Computed values

[HISS] O vacancy with added 2 H near the interface of SiO2 on the polar faces of 4H-SiC (model 3), 0.8 Å into a-SiO2 from interface 1, SiO2/4H-SiC(0001) (Si face) (remark: one site in one model; a metastable level in HSE06; the same calculation in HSE06 missed its lab check): +2/+1 trap level above the valence band edge of 4H-SiC = 1.64 eV, +1/0 trap level above the valence band edge of 4H-SiC = 0.62 eV